First-principles data

crystal  symmetry  system  method  remark  result
N4 Sr1 Ta2  P2$_{1}$/c, No. 14  -  Meep, on r2SCAN with the gap of HSE06  -  wire-grid PER at 193 nm 46.5 dB; WGP transmittance at 193 nm 27 %
O8 Sb3 Ta1  P$\bar{1}$, No. 2  gap: HSE06, wavelength: 193, period: 100, width: 30, height: 150  an index that was given by hand  with an index that was given by hand  wire-grid PER at 193 nm 56.8 dB; WGP transmittance at 193 nm 28 %; film RI at 193 nm 2.23; imaginary part of the film's refractive index at 193 nm 1.17
CoRuP  P4/nmm  -  Meep, on r2SCAN  -  wire-grid PER at 193 nm 18.1 dB; WGP transmittance at 193 nm 27 %
Mg2 N2 Sr1  P$\bar{3}$m1, No. 164  -  Meep, on r2SCAN with the gap of HSE06  -  wire-grid PER at 193 nm 40.4 dB; WGP transmittance at 193 nm 26 %
Al4 Nb2 O24 Sn1 Ta2 Ti3  Pm, No. 6  gap: own, wavelength: 193, period: 100, width: 30, height: 150  Meep, on r2SCAN with the gap of VASP's r2SCAN  -  wire-grid PER at 193 nm 20.6 dB; WGP transmittance at 193 nm 33 %
Ge4 O4 Se6 Si1  I$\bar{4}$, No. 82  -  Meep, on r2SCAN with the gap of HSE06  -  wire-grid PER at 193 nm 33.1 dB; WGP transmittance at 193 nm 29 %
Ac1 I2  I4/mmm, No. 139  -  Meep, on r2SCAN  -  wire-grid PER at 193 nm 30.4 dB; WGP transmittance at 193 nm 26 %
Br1 Cu1 Se1 Zn1  R3m, No. 160  -  Meep, on r2SCAN with the gap of HSE06  -  wire-grid PER at 193 nm 35.3 dB; WGP transmittance at 193 nm 22 %
Mg2Hf2Te4IBr3  P3m1  gap: HSE06, wavelength: 193, period: 100, width: 30, height: 150  Meep, on r2SCAN+D4  -  wire-grid PER at 193 nm 50.2 dB; WGP transmittance at 193 nm 27 %
KNaGdScS4  P21/c  -  Meep, on r2SCAN with the gap of HSE06  -  wire-grid PER at 193 nm 43.1 dB; WGP transmittance at 193 nm 28 %
Ge1 O6 Ti1 V1  P$\bar{4}$2$_{1}$m, No. 113  -  Meep, on r2SCAN+U with the gap of HSE06  -  wire-grid PER at 193 nm 56.1 dB
Ni4Nb2O9  Pnna  -  Meep, on r2SCAN+U with the gap of HSE06  -  wire-grid PER at 193 nm 37.9 dB; WGP transmittance at 193 nm 26 %